DFT results

DFT-r2SCAN run on interfacial La in the Cu(111)/N-TiN(111) coincidence interface (N-terminated TiN), 1 solute per 0.66 nm², 4:3 surface unit cell match, twist angle 30°, TiN strain -2.4% and -2.4% (remark: this method missed its lab check; an idealized interface, with no sites tried inside the TiN; may depend strongly on the coverage; the two sides sheared, so it depends on the coverage) finished: change in ideal work of separation per segregant atom, Rice-Wang thermodynamic model, segregant on the Cu fracture surface (negative if embrittling) = -1.33 eV, change in ideal work of separation per area, solute remaining on the Cu surface = -0.32 J/m2
RPBE run on theta-phase CuAl2, (112)[1-10] symmetric tilt GB, Ta on Al site, solute concentration at the boundary of 1 atom/0.83 nm² (remark: not checked against measurements; the fracture surfaces are metastable) finished: Rice-Wang change in work of separation per solute atom, solute at its most stable site on either fracture surface (negative if embrittling) = 0.25 eV
DFT-PBEsol run on Pd at the Σ7 symmetric tilt grain boundary with [0001] tilt axis and (21-30) boundary plane in hcp Ru, solute concentration at the boundary of 1 atom/0.61 nm² (remark: only its sign in r2SCAN was checked against measurements; the host has moments that may be an artifact) finished: Rice-Wang change in work of separation per solute atom, solute at its most stable site on either fracture surface (negative if embrittling) = -0.63 eV
DFT-r2SCAN run on Cu_Si at the CoSi2(111)/Ti(0001) coincidence interface (Si-terminated CoSi2), area per solute 0.86 nm², surface cell ratio 7:12, relative rotation 10.9°, residual Ti strain -2.2% / -2.2% (remark: this method missed its lab check; an idealized interface, with no sites tried inside the Ti; the partner has distorted; the host has moments that may be an artifact; the interface was relaxed in a higher electronic state; the conductor would break within itself first) finished: Δ(2γ_int) per solute atom in the Rice-Wang model, solute on the CoSi2 fracture surface (negative = embrittling) = 0.05 eV, change in interfacial work of separation ΔW_sep per area, solute on the CoSi2 side after fracture = 0.01 J/m2
r2SCAN+rVV10 run on Ti at the Cu(111)/bilayer graphene coincidence interface, one solute per 0.66 nm² of interface, 12:13 surface-cell match, rotation angle 16.1°, graphene under -1.5% and -1.5% in-plane strain (remark: the same calculation in r2SCAN missed its lab check; an idealized interface, with no sites tried inside the graphene) finished: change in ideal work of separation per segregant atom, Rice-Wang thermodynamic model, segregant on the Cu fracture surface (negative if embrittling) = 0.11 eV, change in ideal work of separation per area, solute remaining on the Cu surface = 0.03 J/m2
RPBE run on Sn solute atom at a CSL interface of Mo(110) and Ru(0001), area per solute 1.05 nm², surface cell ratio 15:16, relative rotation 24.7°, residual Ru strain 3% / 0.9% (remark: the same calculation in r2SCAN missed its lab check; an idealized interface, with no sites tried inside the Ru) finished: change in ideal work of separation per segregant atom, Rice-Wang thermodynamic model, segregant on the Mo fracture surface (negative if embrittling) = -1.86 eV
DFT-r2SCAN run on Ag at the Σ9 (114)[1-10] symmetric tilt grain boundary in fcc Rh, one solute atom per 1.23 nm² (remark: only its sign was checked against measurements; the host has moments that may be an artifact; the fracture surfaces are metastable) finished: free-surface minus interface segregation energy per solute atom (Rice-Wang, negative = embrittling), with the solute at its as-cleaved surface site = 0.04 eV, ΔW_sep (solute at its as-cleaved surface site) = 0.01 J/m2
RPBE run on Bi at the Σ5 (001) twist grain boundary in bcc Mo, solute concentration at the boundary of 1 atom/0.99 nm² (remark: only its sign in r2SCAN was checked against measurements) finished: Rice-Wang change in work of separation per solute atom, solute at its most stable site on either fracture surface (negative if embrittling) = -3.40 eV
RPBE run on substitutional Mg on Si sites at the (113) twin boundary of C54-TiSi2, solute coverage of one atom per 0.72 nm², a < b < c setting (remark: not checked against measurements; the fracture surfaces are metastable) finished: Rice-Wang change in work of separation per solute atom, solute at its most stable site on either fracture surface (negative if embrittling) = -0.26 eV
DFT-PBEsol run on F at the coincidence interface of Cu(111) with Ta-terminated rock-salt TaN(111), one solute atom per 0.72 nm², matched at 13:9 surface cells, rotated by 13.9°, TaN strained by -2.3% and -2.3% (remark: the same calculation in r2SCAN missed its lab check; an idealized interface, with no sites tried inside the TaN; the partner has distorted; the conductor would break within itself first) finished: Δ(2γ_int) per solute atom in the Rice-Wang model, solute on the TaN fracture surface (negative = embrittling) = -3.04 eV
DFT-r2SCAN run on interstitial N at the coincidence interface of Si-terminated CoSi2(111) with N-terminated wurtzite AlN(000-1), 1 solute per 1.10 nm², 9:13 surface unit cell match, twist angle 13.9°, AlN strain 0.7% and 0.7% (remark: this method missed its lab check; an idealized interface, with no sites tried inside the AlN; the conductor would break within itself first; includes a transfer of charge that parted faces wouldn't have) finished: Δ(2γ_int) per solute atom in the Rice-Wang model, solute on the AlN fracture surface (negative = embrittling) = 1.05 eV, change in interfacial work of separation ΔW_sep per area, solute on the AlN side after fracture = 0.15 J/m2
DFT-r2SCAN run on Ti substituting for Ni at the Σ5 (210)[001] symmetric tilt grain boundary in fluorite NiSi2, solute concentration at the boundary of 1 atom/1.30 nm² (remark: not checked against measurements; the cut leaves faces that lie above the crystal's plain ones) finished: Rice-Wang change in work of separation per solute atom, solute at its most stable site on either fracture surface (negative if embrittling) = -0.05 eV, areal change in separation energy caused by the solute, for the most favorable site on either fracture surface = -0.01 J/m2, free-surface segregation energy from its most stable form, off the lattice sites beside an empty Ni site, in bulk NiSi2 (negative if bound) (solute at its most stable site on either fracture surface) = -2.10 eV
DFT-PBEsol run on Cl at the Σ11 (113)[1-10] symmetric tilt grain boundary in bcc W, solute concentration at the boundary of 1 atom/1.00 nm² (remark: only its sign in r2SCAN was checked against measurements) finished: free-surface minus interface segregation energy per solute atom (Rice-Wang, negative = embrittling), with the solute at its as-cleaved surface site = -4.21 eV
RPBE run on Pt at the fcc Ir Σ5 (210)[001] symmetric tilt GB, solute concentration at the boundary of 1 atom/0.83 nm² (remark: only its sign in r2SCAN was checked against measurements; the fracture surfaces are metastable) finished: Rice-Wang change in work of separation per solute atom, solute at its most stable site on either fracture surface (negative if embrittling) = -0.50 eV
RPBE run on Ti at the Ir(111)/TiN(001) coincidence interface, 1 solute per 1.02 nm², 16:11 surface unit cell match, twist angle 4.3°, TiN strain 3.6% and 0.3% (remark: the same calculation in r2SCAN missed its lab check; an idealized interface, with no sites tried inside the TiN) finished: change in ideal work of separation per segregant atom, Rice-Wang thermodynamic model, segregant on the Ir fracture surface (negative if embrittling) = -0.11 eV
r2SCAN+rVV10 run on Mo at the Rh(111)/bilayer graphene coincidence interface, one solute per 0.81 nm² of interface, 13:16 surface-cell match, rotation angle 13.9°, graphene under -1.6% and -1.6% in-plane strain (remark: the same calculation in r2SCAN missed its lab check; an idealized interface, with no sites tried inside the graphene; the host has moments that may be an artifact) finished: change in ideal work of separation per segregant atom, Rice-Wang thermodynamic model, segregant on the Rh fracture surface (negative if embrittling) = 0.03 eV, change in ideal work of separation per area, solute remaining on the Rh surface = 0.01 J/m2
DFT-PBEsol run on Fe at the Cu(111)/bcc Ta(110) coincidence interface, area per solute 0.78 nm², surface cell ratio 14:10, relative rotation 10.2°, residual Ta strain 3.1% / -2.7% (remark: the same calculation in r2SCAN missed its lab check; an idealized interface, with no sites tried inside the Ta; the conductor would break within itself first) finished: change in ideal work of separation per segregant atom, Rice-Wang thermodynamic model, segregant on the Cu fracture surface (negative if embrittling) = 0.39 eV
DFT-r2SCAN run on Mn replacing Ru at the coincidence heterointerface of RuAl(110) and the N-terminated (111) face of TiN, 1 solute per 1.64 nm², 13:21 surface unit cell match, twist angle 11.3°, TiN strain 1.7% and -1.2% (remark: this method missed its lab check; an idealized interface, with no sites tried inside the TiN; the host has moments that may be an artifact) finished: Δ(2γ_int) per solute atom in the Rice-Wang model, solute on the TiN fracture surface (negative = embrittling) = -0.28 eV, change in interfacial work of separation ΔW_sep per area, solute on the TiN side after fracture = -0.03 J/m2
RPBE run on interstitial C at the NiAl(110)/Si-terminated 3C-SiC(111) interface, 1 solute per 1.16 nm², 10:14 surface unit cell match, twist angle 10.9°, SiC strain 1.4% and -0.6% (remark: the same calculation in r2SCAN missed its lab check; an idealized interface, with no sites tried inside the SiC) finished: Δ(2γ_int) per solute atom in the Rice-Wang model, solute on the NiAl fracture surface (negative = embrittling) = 0.11 eV
DFT-PBEsol run on Pt at the Ru(0001)/bcc Ta(110) coincidence interface, area per solute 0.76 nm², surface cell ratio 6:5, relative rotation 19.5°, residual Ta strain 0.2% / -1.8% (remark: the same calculation in r2SCAN missed its lab check; an idealized interface, with no sites tried inside the Ta; the conductor would break within itself first) finished: change in ideal work of separation per segregant atom, Rice-Wang thermodynamic model, segregant on the Ta fracture surface (negative if embrittling) = -0.70 eV
RPBE run on Mg_Ni at the Σ3 (111)[1-10] STGB in CsCl-type NiAl, solute concentration at the boundary of 1 atom/0.57 nm² (remark: not checked against measurements; the fracture surfaces are metastable) finished: free-surface minus interface segregation energy per solute atom (Rice-Wang, negative = embrittling), with the solute at its as-cleaved surface site = -0.89 eV
DFT-r2SCAN run on osmium at the coincidence-lattice interface of copper (111) with the (0001) face of β-phase Si3N4, 1 solute per 0.50 nm², 9:1 surface unit cell match, twist angle 0°, Si3N4 strain -0.3% and -0.3% (remark: this method missed its lab check; an idealized interface, with no sites tried inside the Si3N4; the conductor would break within itself first; the fracture surfaces are metastable; includes a transfer of charge that parted faces wouldn't have) finished: Δ(2γ_int) per solute atom in the Rice-Wang model, solute on the Si3N4 fracture surface (negative = embrittling) = 1.29 eV, change in interfacial work of separation ΔW_sep per area, solute on the Si3N4 side after fracture = 0.41 J/m2
RPBE run on vanadium at the coincidence-lattice interface of molybdenum (110) with the titanium-terminated (111) face of TiN, 1 solute per 0.98 nm², 14:13 surface unit cell match, twist angle 0.8°, TiN strain 0.2% and -2.7% (remark: the same calculation in r2SCAN missed its lab check; an idealized interface, with no sites tried inside the TiN) finished: Δ(2γ_int) per solute atom in the Rice-Wang model, solute on the TiN fracture surface (negative = embrittling) = 1.27 eV
RPBE run on interstitial F at the coincidence interface of C54 TiSi2(001) with Si-terminated 3C-SiC(111), one solute atom per 0.59 nm², matched at 3:7 surface cells, rotated by 10.7°, SiC strained by 1.6% and 1%, with a the shortest axis and c the longest (remark: the same calculation in r2SCAN missed its lab check; an idealized interface, with no sites tried inside the SiC; may depend strongly on the coverage) finished: Δ(2γ_int) per solute atom in the Rice-Wang model, solute on the TiSi2 fracture surface (negative = embrittling) = -2.79 eV
DFT-r2SCAN run on Ag at the Rh(111)/3C-SiC(111) coincidence interface with Si-terminated SiC, 1 solute per 0.75 nm², 4:3 surface unit cell match, twist angle 30°, SiC strain 0.7% and 0.7% (remark: this method missed its lab check; an idealized interface, with no sites tried inside the SiC; the conductor would break within itself first) finished: change in ideal work of separation per segregant atom, Rice-Wang thermodynamic model, segregant on the Rh fracture surface (negative if embrittling) = -0.72 eV, change in ideal work of separation per area, solute remaining on the Rh surface = -0.15 J/m2
DFT-r2SCAN run on Ni substituting for Al at the Σ5 (310)[001] symmetric tilt grain boundary in CsCl-type RhAl, one solute atom per 0.84 nm² (remark: not checked against measurements) finished: Rice-Wang change in work of separation per solute atom, solute at its most stable site on either fracture surface (negative if embrittling) = 0.71 eV, areal change in separation energy caused by the solute, for the most favorable site on either fracture surface = 0.14 J/m2, fracture-surface segregation energy, lowest over the sites of both surfaces, relative to substitutional solute in bulk RhAl (negative = attractive) = 0.35 eV
r2SCAN+rVV10 run on Sb substituting for Si at the coincidence interface of Si-terminated CoSi2(111) with two sheets of graphene, one solute per 1.10 nm² of interface, 3:7 surface-cell match, rotation angle 10.9°, graphene under 0.1% and 0.1% in-plane strain (remark: the same calculation in r2SCAN missed its lab check; an idealized interface, with no sites tried inside the graphene) finished: Δ(2γ_int) per solute atom in the Rice-Wang model, solute on the CoSi2 fracture surface (negative = embrittling) = -0.17 eV, change in interfacial work of separation ΔW_sep per area, solute on the CoSi2 side after fracture = -0.02 J/m2
DFT-PBEsol run on Mg substituting for W at the (211) twin boundary in C11b WSi2, one solute atom per 0.85 nm² (remark: not checked against measurements) finished: Rice-Wang change in work of separation per solute atom, solute at its most stable site on either fracture surface (negative if embrittling) = -2.12 eV
RPBE run on Ag at the coincidence interface of Rh(111) with Ti-terminated TiN(111), one solute atom per 1.00 nm², matched at 16:13 surface cells, rotated by 13.9°, TiN strained by -0.4% and -0.4% (remark: the same calculation in r2SCAN missed its lab check; an idealized interface, with no sites tried inside the TiN; the conductor would break within itself first) finished: Δ(2γ_int) per solute atom in the Rice-Wang model, solute on the TiN fracture surface (negative = embrittling) = -1.24 eV
RPBE run on P substituting for Al at the coincidence interface of Al-terminated θ-CuAl2(001) with Ti(0001), area per solute 1.08 nm², surface cell ratio 3:15, relative rotation 15°, residual Ti strain 0.1% / -3.6% (remark: the same calculation in r2SCAN missed its lab check; an idealized interface, with no sites tried inside the Ti; the partner has distorted; may depend strongly on the coverage; the interface was relaxed in a higher electronic state; the conductor would break within itself first; the fracture surfaces are metastable) finished: Δ(2γ_int) per solute atom in the Rice-Wang model, solute on the CuAl2 fracture surface (negative = embrittling) = 0.67 eV
DFT-PBEsol run on Cl at an Al site of the metastable coincidence interface joining the Al-terminated (001) face of θ-CuAl2 to the N-terminated (0001) face of WC-type TaN, 1 solute per 1.08 nm², 3:15 surface unit cell match, twist angle 15°, TaN strain 0.1% and -3.7% (remark: the same calculation in r2SCAN missed its lab check; an idealized interface, with no sites tried inside the TaN; the clean interface may be only metastable; may depend strongly on the coverage; a lower structure may exist; the fracture surfaces are metastable; a lower, rearranged form isn't counted; the conductor would break within itself first) finished: Δ(2γ_int) per solute atom in the Rice-Wang model, solute on the CuAl2 fracture surface (negative = embrittling) = -2.57 eV
RPBE run on W solute atom at a CSL interface of Cu(111) and Ti(0001), area per solute 0.66 nm², surface cell ratio 4:3, relative rotation 30°, residual Ti strain -0.6% / -0.6% (remark: the same calculation in r2SCAN missed its lab check; an idealized interface, with no sites tried inside the Ti; the conductor would break within itself first) finished: change in ideal work of separation per segregant atom, Rice-Wang thermodynamic model, segregant on the Cu fracture surface (negative if embrittling) = 0.80 eV